HSE06 predicts that tetragonal Y3Zn2In [#123] has a volume of 24.2 Å³/atom.
PET-OMAD-S+D3(BJ) (machine-learned potential) gives tetragonal ordered Mg0.2Zn0.8S0.2Se0.8 [#119] an elastic constant C44 of 30.34 GPa, a Poisson's ratio (Hill average) of 0.337, a longitudinal speed of sound in a polycrystal of 4.484 km/s, a transverse speed of sound in a polycrystal of 2.225 km/s and an elastic Debye temperature of 266.6 K.
SCAN0 gives LiTaTe2 [P63/mmc] a computed smallest direct gap of 1.998 eV.
In the lab, unstrained CuAlTe2 (I-42d) shows a band gap of 2.06 eV. M11 gives chalcopyrite copper aluminium ditelluride (biaxial ε∥ = -2.4%, (001) plane) a computed band gap of 6.49 eV.
r2SCAN predicts that CaZrRhAl [F-43m] has a density of 5.909 g/cm³, a mean distance to the nearest neighbour of 2.878 Å, a lattice constant a of 6.646 Å and a mean distance from the Ca site to its 8 nearest neighbours of 2.878 Å.
evGW0@r2SCAN predicts that Cd2Zn2SeTe3 [R3m] has a computed smallest direct gap of 1.305 eV.
RPA@r2SCAN predicts that tetragonal NbV5Ir2 [#115] has an energy of mixing from Nb3Ir and V3Ir in the Pm-3n structure of 37.25 meV/atom.
r2SCAN gives Ni4PtAl5 [P4/mmm] (remark: without LO-TO splitting) a highest zone-center phonon of 380 cm-1.
LDA gives orthorhombic ordered Hg0.5Zn0.5S [#26] a volume of 21.5 Å³/atom.
SOGGA predicts that trigonal zinc orthosilicate [#164] (remark: without LO-TO splitting) has a highest zone-center phonon of 918 cm-1.
PET-MAD-S 1.6 (machine-learned potential) gives cubic dirubidium telluride a volume of 51.6 Å³/atom.
HSE06 predicts that Be2Ge2P3Bi [C2] has a volume of 19.5 Å³/atom.
PBEsol gives MgTaGe [P4/nmm] a formation energy of -0.27 eV/atom.
PBEsol predicts that rhombohedral VPdS2 [#166] has an elastic constant C13 of 79.95 GPa, an elastic constant C33 of 489.0 GPa, an elastic constant C44 of 33.74 GPa, a Drude plasma energy (mean over directions) of 3.386 eV, a Drude plasma energy (in the basal plane) of 3.963 eV and a Drude plasma energy (along c) of 1.727 eV.
PBEsol gives tetragonal V4FeCo5Al2 [#139] a density of states within about 0.4 eV of the Fermi level of 1.020 states/eV per atom, a spin polarisation near the Fermi level of 33.04 %, a shear modulus (Hill average) of 85.89 GPa, a Young's modulus (Hill average) of 226.9 GPa, a highest zone-centre vibration of the computed cell of 360.7 cm⁻¹ and a largest spin moment on one atom of 1.239 μB.
PBEsol gives tetragonal MoCuZn [#99] (at the lattice parameters of MoIrZn) a resistivity times mean free path, ρλ (along c) of 15.23 10⁻¹⁶ Ω m².